Simulation summary

orthorhombic Lu<sub>2</sub>Mn<sub>2</sub>B<sub>7</sub>C (space group Pmc2<sub>1</sub>), elements: metals
functional: r2SCAN meta-GGA
formation energy E<sub>f</sub> of the most favorable swap defect between two different elements: 4.62 eV

rhombohedral Ba<sub>3</sub>Au<sub>2</sub> (space group R-3)
functional: r2SCAN meta-GGA
remark: another defect is cheaper
formation energy E<sub>f</sub> of the most favorable swap defect between two different elements: 1.43 eV

tetragonal NaBaMnAlS<sub>4</sub> (space group I-4), elements: metals
functional: HSE06 hybrid DFT
formation energy E<sub>f</sub> of the most favorable swap defect between two different elements: 0.79 eV

orthorhombic RbNbSe<sub>2</sub> (space group Pnma)
functional: r2SCAN+rVV10
formation energy E<sub>f</sub> of the most favorable swap defect between two different elements: 4.18 eV

rhombohedral RbIrSe<sub>2</sub> (space group R-3m), elements: metals
functional: r2SCAN+rVV10
formation energy E<sub>f</sub> of the most favorable swap defect between two different elements: 5.74 eV

hexagonal CsTh<sub>2</sub>As<sub>2</sub>P (space group P6<sub>3</sub>mc)
functional: r2SCAN+rVV10
formation energy E<sub>f</sub> of the most favorable swap defect between two different elements: 4.28 eV

trigonal YGeTe<sub>3</sub> (space group P-31m), elements: metals
functional: r2SCAN meta-GGA
formation energy E<sub>f</sub> of the most favorable swap defect between two different elements: 2.05 eV

ThMnAs2 (space group P-3m1), elements: metals
functional: r2SCAN meta-GGA
formation energy E<sub>f</sub> of the most favorable swap defect between two different elements: 0.33 eV

rhombohedral Mg<sub>5</sub>Te<sub>4</sub>Se (space group R3m), elements: metals
functional: HSE06+D3
formation energy E<sub>f</sub> of the most favorable swap defect between two different elements: 6.11 eV

Ni3Sn-type LaAl<sub>3</sub> (space group P6<sub>3</sub>/mmc), elements: metals
functional: DFT (PBEsol)
formation energy E<sub>f</sub> of the most favorable swap defect between two different elements: 3.47 eV

orthorhombic OsAs<sub>2</sub>Se (space group Pnnm)
functional: r2SCAN meta-GGA
formation energy E<sub>f</sub> of the most favorable swap defect between two different elements: 4.27 eV

rhombohedral Ca<sub>2</sub>Fe<sub>6</sub>O<sub>11</sub> (space group R32), elements: metals
functional: r2SCAN+U
formation energy E<sub>f</sub> of the most favorable swap defect between two different elements: -0.93 eV

cubic ScCuSb (space group F-43m), elements: metals
functional: r2SCAN meta-GGA
formation energy E<sub>f</sub> of the most favorable swap defect between two different elements: 2.66 eV

IrGe (space group Pnma)
functional: r2SCAN meta-GGA
formation energy E<sub>f</sub> of the most favorable swap defect between two different elements: 2.89 eV

inverse spinel NiAl<sub>2</sub>O<sub>4</sub> (space group Imma), elements: metals
functional: r2SCAN meta-GGA
formation energy E<sub>f</sub> of the most favorable swap defect between two different elements: -0.07 eV

Ca2Ni14B (space group P42/mnm), elements: metals
functional: r2SCAN meta-GGA
formation energy E<sub>f</sub> of the most favorable swap defect between two different elements: 2.03 eV